formula & space group & case & theory & remark & result \\
\hline
MgCd4O5 & I4/m & - & MACE-MPA-0 (machine-learned potential) & without LO-TO splitting & highest optical phonon frequency at Γ 405 cm^-1 \\
TaMoSi2C4 & P3m1, #156 & - & MACE-MPA-0 (machine-learned potential) & - & formation enthalpy 0.10 eV/atom \\
BaSrTiRuO6 & F-43m, #216 & ε_[111] = +4.5%, uniaxial & r2SCAN+D3(BJ) & - & magnetization M 0.20 μB/atom \\
Ba3SnO4 & Amm2, #38 & - & r2SCAN & - & mean atomic volume 20.2 Å^3/atom \\
PbH3F & Pnma, #62 & - & r2SCAN+D3(BJ) & - & electron effective mass m* 0.51 m0 \\
MoSSe & Pm, #6 & - & r2SCAN+rVV10 & - & formation enthalpy -0.77 eV/atom \\
SrCd6ZnAg3 & Amm2 & at 4 GPa & r2SCAN & - & mean atomic volume 20.8 Å^3/atom \\
HfNbCoSi2 & I-4m2, #119 & - & HSE06 & doubtful: it includes the strain energy of another functional's geometry & formation enthalpy -0.02 eV/atom \\
Fe10CoPd & C2/m, #12 & - & r2SCAN & - & magnetization M 2.49 μB/atom \\
Ti5C4N & Immm, #71 & biaxial ε∥ = +1.5%, (010) plane & r2SCAN & - & first-shell N bond distance (max.) 2.205 Å; out-of-plane strain ε⊥ for the (010) orientation -0.650 % \\
NaLaTi2O6 & P4/mmm, #123 & ε_[110] = -0.8%, uniaxial & MACE-MPA-0 (machine-learned potential) & - & mean atomic volume 11.9 Å^3/atom \\
FeCo6Sb & P4/mmm & - & PET-OMat-S (machine-learned potential) & - & K0 117 GPa \\
Nb2Co2Al & Immm & - & HSE06 & - & Debye temperature from elastic constants 319.9 K \\
C7H9NO2S & P1, #1 & under an applied pressure of 1 GPa & DD-RSH-CAM & - & calculated energy band gap 6.93 eV \\
Hg3S2Se & P63mc, #186 & at the lattice parameters of Cd3S2Se & r2SCAN & - & average nearest-neighbour interatomic distance 2.570 Å; mean distance d_avg of the 4 nearest atoms from the Hg site 2.588 Å \\
Ba4CoNi3Ga8 & Cm & - & SG4 & - & density of states within about 0.4 eV of the Fermi energy 0.649 states/eV per atom \\
InAl7As7P & Cm, #8 & under an applied pressure of 6 GPa & PBEsol & doubtful & electron effective mass m* 0.31 m0 \\
LiCrSe2 & P-3m1, #164 & - & HSE06 & - & highest spin moment of any atom 3.112 μ_B \\
NaAuTe2 & C2/m & - & HSE06 & - & density of states within about 0.2 eV of the Fermi energy 0.140 states/eV per atom \\
Cu4Ag3Sn3 & P3m1, #156 & biaxial ε∥ = -4.5%, (0001) plane & PBEsol & - & mean atomic volume 17.7 Å^3/atom \\
C40 WAl2 & - & under an applied pressure of 6 GPa & PBEsol & - & mean atomic volume 14.6 Å^3/atom \\
Nb5C4N & R-3m, #166 & under an applied pressure of 5 GPa & SG4 & - & density of states within about 0.2 eV of the Fermi energy 0.366 states/eV per atom \\
AlTeS & P21/c & +3% shear strain between [010] and [001] & BEEF-vdW & doubtful & density of states within about 0.4 eV of the Fermi energy 0.211 states/eV per atom \\
DyAgCu4 & F-43m & - & LDA+U & - & calculated energy band gap 0.00 eV \\
In2PAs & R-3m, #166 & - & PET-OMat-S+D3(BJ) (machine-learned potential) & without LO-TO splitting & highest optical phonon frequency at Γ 359 cm^-1 \\
CsTlIn2ICl3 & P1, #1 & P1 atomic arrangement with 45% mixed pairs & PBEsol & - & transverse elastic wave velocity in the polycrystal 1.017 km/s; Debye temperature from elastic constants 104.0 K \\
CsCl-type CsBr & - & biaxial ε∥ = -1.6%, (110) plane & PBEsol & doubtful & hole effective mass mh* harmonically averaged over directions 1.051 m0 \\
InAlWSe6 & P-31c, #163 & - & r2SCAN+rVV10 & - & density of states within about 0.4 eV of the Fermi energy 0.416 states/eV per atom \\
VMnIrNi & Pmmm, #47 & - & PBEsol & doubtful & a-axis length 3.579 Å; lattice constant b 3.656 Å; c 3.673 Å; theoretical density 12.32 g/cc; average nearest-neighbour interatomic distance 2.558 Å \\
CaInVF6 & P312, #149 & ε_[0001] = +1%, uniaxial & PET-OMat-S (machine-learned potential) & - & mean atomic volume 18.7 Å^3/atom \\
CuGaSTe & Cc & - & WC & - & electron effective mass m* 0.07 m0 \\
Np2Te5 & P42/nmc, #137 & ε_[110] = +1.5%, uniaxial & r2SCAN & - & density of states within about 0.4 eV of the Fermi energy 0.879 states/eV per atom; degree of spin polarisation around EF 52.22 %; highest spin moment of any atom 3.656 μ_B; strain energy 0.635 meV atom⁻¹; axial stress under uniaxial loading (tensile positive) 0.404 GPa \\